Computed values

HSE06 hybrid DFT predicts that CdCl2-type nickel(II) chloride has an electronic dielectric constant of 3.58, a refractive index n of 1.89, a n_max − n_min of 0.225, a R (below E_g) of 0.095 and an optical polarizability of 6.60 Å³ per formula unit.